Task: estimate the GGA-PBEsol result for α-sodium metathioantimonite (initial space group C2/c).
Answer: formation energy -0.72 eV per atom

Q: What does HSE give for Sc3Ru2Zn4 (C2/m)?
A: The formation energy is -0.39 eV per atom.